Computed values

compound	case	method	remark	segregation energy relative to the same defect in bulk NiAl (negative = favourable) [eV]
vacancy-mediated diffusion of substitutional Si paired with a vacancy on the Ni sublattice along the Σ3 (112)[1-10] symmetric tilt boundary of CsCl-type NiAl	-	RPBE	not checked against measurements; the defect's lowest form includes an antisite, and might come apart	-0.66
diffusion of the interstitial H along the coincidence interface of NiAl(110) with Ta-terminated WC-type TaN(0001)	13:20 surface unit cells, twist angle 16.1°, in-plane strain in TaN of 1.5% and -0.6%	r2SCAN meta-GGA	this method missed its lab check; an idealized interface	-0.89